Simulation summary

| Crystal | Symmetry | System | Method | Remark | Result | expt. |
|---|---|---|---|---|---|---|
| intermetallic Nb2WMo2 | R-3m, No. 166 | (0001) slab, film thickness 4.6 Å | DFT (r2SCAN) | doubtful: it includes the strain energy of another functional's geometry | surface energy per unit area 3.34 J m⁻² | - |
| Zr2GeSiO8 | I-4, No. 82 | - | HSE03 | - | calculated largest energy gap near the Fermi level 5.457 eV; calculated energy gap between occupied and unoccupied states 5.457 eV | - |
| Ga3P2As | Cm, No. 8 | (010) slab, film thickness 5.8 Å | PBE0@PBE | - | EA 4.39 eV | - |
| CrB-type NbB | Cmcm | (001) surface, 9.5 Å film | DFT-PBE | - | vacuum work function 3.39 eV | NbB (Cmcm): work function 3.58 eV (extrapolated to 0 K from linear high-temperature dependence) |